Formula; Case; Theory; Remark; ¹⁷O QCC (C_Q) [MHz]
InGaZnO₄ in the amorphous phase; "O atom (bonded to 1 In, 1 Ga and 1 Zn; 2.55 Å from the defect) at interstitial H (charge -1; as H on metal; nearest metals Ga at 1.5 Å, Zn at 2.3 Å, Ga at 2.5 Å, Ga at 2.9 Å and Zn at 3.0 Å)"; HSE06 on r²SCAN geometries; "such values missed their lab check; a learned potential made the glass; the structure isn't a minimum in HSE06; usually not the lowest form at this charge"; 5.30